Calculated properties

DFT (r2SCAN) gives an O atom (bonded to 1 In, 1 Ga and 1 Zn; 2.90 Å from the defect) at an O vacancy holding one H (charge +1; as H on metal; the missing O was bonded to 2 In and 1 Zn; nearest metals Zn at 1.8 Å, In at 2.1 Å, In at 2.1 Å, Ga at 3.3 Å and Zn at 3.5 Å) in amorphous InGaZnO4 (cooled at 3 K/ps) (remark: not checked against measurements; a learned potential made the glass; without the cell's charged background, about 0.2 eV higher per unit of positive charge; with the core hole its sign may differ) an initial-state ΔBE(O 1s) vs. the O mean in the defect-free film of 0.35 eV and an initial-state contribution to the O 1s binding energy shift, referenced to the same atom with no defect present of 0.34 eV.
HSE06-D3(BJ)//r2SCAN+rVV10 gives the etch step (*N)3SiF + HCl(g) → (*N)2SiClF + *NH (HCl breaking the Si-N back bond) on amorphous Si3N4 with 4.3 F and 4.3 NH per nm² (at the Si that starts bonded to F at 1.58, N at 1.73, N at 1.77 and N at 1.80 Å, whose 1.77 Å bond breaks, 1.16 nm² cell) (remark: one patch of a glass that a learned potential made; one site of one small amorphous model; the saddle covers only a later part of the step; the surface is metastable, as it has a lower form) a computed band gap of the thin slab at the transition state, including surface states of 4.64 eV.
r2SCAN ΔSCF gives Hf on Al's site next to interstitial H in alpha-Al2O3 (R-3c) (charge 0, atom: Al with 1 H at 1.77 Å and 6 O at 1.88 to 2.06 Å, 1.8 Å from the defect) (remark: such values missed their lab check, which had only other elements) an Al 2p XPS chemical shift relative to the defect-free host of 0.11 eV, an initial-state contribution to the Al 2p core-level shift relative to the perfect crystal of 0.25 eV and a final-state term of the Al 2p CLS (referenced to the defect-free bulk) of -0.14 eV.
RPBE on r2SCAN geometries gives tin diffusion via vacancies in nickel silicide NiSi (Pnma, No. 62) (on Si's site, paired with a vacancy of Si, axes b < a < c) (remark: not checked against measurements) an Eb(solute–vacancy), with Eb > 0 for attraction of 0.34 eV.
LAK on r2SCAN geometries predicts that a Ga atom (bonded to 4 O; 3.35 Å from the defect) at an O vacancy holding one H (charge -1; as H on metal; the missing O was bonded to 1 In, 1 Ga and 2 Zn; nearest metals Zn at 1.9 Å, Ga at 1.9 Å, Zn at 2.4 Å, In at 3.2 Å and Ga at 3.4 Å) in amorphous In-Ga-Zn-O (In:Ga:Zn = 3:1:2) (remark: such values missed their lab check; a learned potential made the glass; it may ionize in a larger cell; metals trap two of the electrons, and in HSE06 such forms are almost never as stable as charge +1) has a ⁷¹Ga C_Q of -14.6 MHz.
CCSD(T)//PBE0-D3(BJ) gives the gas-phase reaction Y(vinyl)3 → YH(vinyl)2 + C2H2 (remark: not checked against measurements; the saddle lies below the separated products) a HTS − H_reactants at 298 K, single step of 147.2 kJ mol⁻¹.
hybrid DFT (HSE06) predicts that Ge substituting for S in free-standing monolayer 1T-SnS2 (remark: the same atoms are lower as another defect; such sites, shapes and spins missed their lab check) has a Bader partial charge on the Ge atom, cell charge -1 of -0.01 e, a spin magnetic moment per supercell, charge state -2 of 0.0 μB, a nearest-neighbour Ge–Sn distance in charge state -2 of 2.70 Å and a Bader partial charge on the Ge atom, cell charge -2 of 0.07 e.
rev-vdW-DF2//r2SCAN+rVV10 predicts that the reaction Ni* + 2 Cl* + 2 iPrOH(g) → Ni vacancy + Ni(OiPr)2(g) + 2 HCl(g) at a top Ni atom (originally bonded to 5 Cl) on NiCl2(10-14) (1.44 nm² cell) (remark: r2SCAN+rVV10 missed its lab check on which materials etch) has an overall reaction energy, normalised to the number of atoms removed of 3.80 eV.
r2SCAN+rVV10 predicts that the etch step (*O)2(*SiF)SiF + F(g) → (*O)(*SiF)SiF2 + *O• (F• breaking the Si-O back bond, from the Si side; O inserted in two of its back bonds) on Si(100)-(2×1) passivated with one F per dimer atom (two per dimer) (1.18 nm² cell) (remark: other bonds change too) has a ΔZPE of reaction (separated reactants → product) of 0.05 eV.
PBE0-D3(BJ) on r2SCAN+rVV10 geometries predicts that one N2 molecule in reduced-density amorphous SiO2 (at one cell's bottleneck, centred 2.89 Å from the nearest atom of the undisturbed glass, closest contact N to O 2.94 Å) (remark: not checked against measurements; the glass is a bond-switching model; the top is approximate, as no saddle converged) has an energy barrier for permeation from the gas phase to the highest saddle point on the most favourable path through the glass of -0.13 eV and an energy barrier for diffusion along the easiest path through the glass (highest point minus lowest-energy site) of 0.13 eV.
DLPNO-CCSD(T)/CBS//B3LYP-D4 plus ωB97M-V/SMD solvation gives HCl(aq) + In(OH)2(OGa(OH)2(H2O))(H2O)(aq) → Ga(OH)3(H2O)(aq) + InCl(OH)2(H2O)(aq) (undissociated molecules at 1 mol/L in pure water, no explicit solvent) (remark: checked against only a few measurements) a change in Gibbs energy on reaction at 25 °C of -58.1 kJ mol⁻¹.
r2SCAN + Landauer transport gives Cu at the Σ5 (310)[001] symmetric tilt grain boundary in bcc Mo (substituting for Mo, 3.19 solute atoms per nm²) (remark: this method missed its lab check on pure metals' clean boundaries; the solute changed the boundary's structure; may not be converged) an impurity-induced excess boundary resistance (resistance × area) of 0.216 fΩ m², a resistance–area product (RA) of 0.884 fΩ m², an electron reflection coefficient R (mean) of 52.0 % and a Landauer conductance per unit cross-sectional area of 0.5886 ×10¹⁵ S/m².
DFT (r2SCAN) predicts that an O atom (neighbours Zn at 1.99 Å (which has 4 O), Zn at 1.99 Å (4 O), Zn at 1.99 Å (4 O), In at 2.28 Å (6 O); H at 2.17 Å; 2.17 Å from the defect) at interstitial H (charge 0; as H on metal; nearest metals Zn at 1.7 Å, In at 2.0 Å, Zn at 2.3 Å, In at 2.8 Å and In at 2.9 Å) in amorphous In-Zn-O with In:Zn = 1:2 (remark: a learned potential made the glass; the structure isn't a minimum in HSE06; this form is never the stable one in HSE06) has a spin-up minus spin-down s-electron count in the atomic PAW sphere of 0.005 electrons and an on-site p spin magnetisation within the PAW radius of 0.142 electrons.
DFT (r2SCAN) gives Ti interstitial in a-WN (relaxed from the largest voids, mean over sites) (remark: not checked against measurements; a learned potential made the glass) an insertion energy relative to bulk Ti of -2.34 eV.
PBE0-D3(BJ)//ωB97X-D3(BJ) predicts that gaseous Nb(NH2)3⁻ (quartet, anion of: triamidoniobium) (remark: a ground state's spin is unsure) has an electronic energy difference E(doublet) − E(quartet) of 0.06 eV.
r2SCAN molecular dynamics gives one impact of a neutral 15 eV He atom on bare W(100) (incident along the normal, on a line that passes 1.81 Å from W at the top and 1.89 Å from W at the top, slab at 0 K, depths below the host's highest atom, negative above it) (remark: one trajectory, not a mean) a depth of the projectile at t = 301.3 fs of 6.57 Å.
ωB97M-V//ωB97X-D3(BJ) predicts that the gas-phase dissociation Ir(PF3)⁻ → Ir + PF3⁻ (remark: not checked against measurements; includes a large, rough spin-orbit shift; unsure, as CCSD(T) disagrees; a ground state's spin is unsure) has a 0 K dissociation energy of 3.71 eV.
LAK on r2SCAN geometries predicts that Cd-doped InP (F-43m, 6.25% of In sites substituted, 1.2×10²¹ cm⁻³) (periodic array of neutral dopants, at the undoped r2SCAN+rVV10 lattice, no spin-orbit coupling) (remark: not checked against measurements) has a hole–dopant coupling strength (RMS matrix element × cell volume, Δk = 0.76 Å⁻¹, 0.25 eV from the VBM) of 74 eV Å³.
transition-state theory with Eckart tunneling on PBE0-D3(BJ)//ωB97X-D3(BJ) predicts that the gas-phase reaction between WOF4 and N2H4 yielding the addition product W(NH2NH)(OH)F4 (remark: not checked against measurements; may be far slower at low pressure) has a log10(k∞/cm³ molecule⁻¹ s⁻¹) at 100 °C of -19.3, a log10(k∞/cm³ molecule⁻¹ s⁻¹) at 200 °C of -18.6, a log10(k∞/cm³ molecule⁻¹ s⁻¹) at 300 °C of -17.9 and a log10(k∞/cm³ molecule⁻¹ s⁻¹) at 400 °C of -17.5.
PBEsol ΔSCF on r2SCAN+rVV10 geometries gives a C atom (in C6H16HfN2; bonded to 3 H and C; C-C 1.53 Å) of the adsorbed product of the step O-H* + O-Hf(NEtMe)3* → (O)2Hf(NEtMe)2* + HNEtMe (earlier: Hf(NEtMe)4 binds at O-H and loses NEtMe as HNEtMe) on hydroxylated monoclinic HfO2(-111), with 2.3 terminal OH and 2.3 bridging OH per nm² (coverage 0.76 per nm²) (remark: its lab check passed, but had no case like this; the product may have lower forms) a C 1s BE (vs. E_vac of the adsorbate-free surface, one-point calibration to experiment) of 289.49 eV.
optB88-vdW//r2SCAN+rVV10 gives the reaction MoO2Cl2 → MoO2Cl* + Cl* at a full inhibitor layer of trimethoxy(propyl)silane (bound by Si(nPr)(OMe)3 → SiC6H15O3* + ½ H2; 1.9 per nm²) on clean Ru(0001) surface (1.57 nm² cell) (remark: not checked against measurements; the inhibitors move aside, over an unknown barrier; the top may be a constrained point on the way into the layer) a TS energy relative to separated reactants of -0.41 eV.
r2SCAN+rVV10 predicts that the reaction PH2* → PH* + H* (decomposition of an adsorbed fragment; the group's H moves to a surface Si atom that is two bonds from its site, and its P atom bonds to a surface Ge atom that is two bonds from its site) at the two atoms of one dimer (Si-PH2 and Si-H) on otherwise clean Si0.5Ge0.5(001)-2×1 with its in-plane lattice constant fixed to that of Si (strain −2.0%) (2.36 nm² cell) (remark: not checked against measurements; one random arrangement of the alloy; the reference surface relaxed to a lower form) has a ΔEr to the product at the lowest-energy site found of -0.36 eV.
r2SCAN+rVV10//rev-vdW-DF2 gives dissociation of H from adsorbed SiHOC(CH3)(CHC(CH3)(O)), leaving SiOC(CH3)(CHC(CH3)(O))* with H* also adsorbed, at Cu(111) (remark: the same calculation in rev-vdW-DF2 missed its lab check) a reaction barrier measured from the adsorbed reactant of 0.55 eV.
transition-state theory on optB88-vdW//r2SCAN+rVV10 (no better than guessing on published processes) gives the initial uptake of tricarbonyl(trimethylenemethane)ruthenium after the inhibitor butanal (100 Pa; a layer with a one-molecule gap in each cell wherever it stays) on W(110) (clean) vs. a-SiO2 (4.1 OH nm⁻²) (precursor at 10 Pa) (remark: r2SCAN+rVV10 missed its lab check on sticking probabilities; first steps on ideal surfaces, not a film's selectivity; one patch of a glass that a learned potential made; the limits are for a further step that takes 1 s or no time; the reference surface relaxed to a lower form; the slab has a lower form; this approach missed its lab check on selectivity; uptake on W(110) is rough) a lower bound on log10 of the ratio of uptake rates, W(110) to SiO2, at 150 °C of -5.7, a lower bound on log10 of the ratio of uptake rates, W(110) to SiO2, at 250 °C of -4.6, a lower bound on log10 of the ratio of uptake rates, W(110) to SiO2, at 350 °C of -3.5, an upper end of the range of log10(rate on W(110) / rate on SiO2) for uptake at 150 °C of 0.0, an upper end of the range of log10(rate on W(110) / rate on SiO2) for uptake at 250 °C of -2.3 and an upper end of the range of log10(rate on W(110) / rate on SiO2) for uptake at 350 °C of 0.4.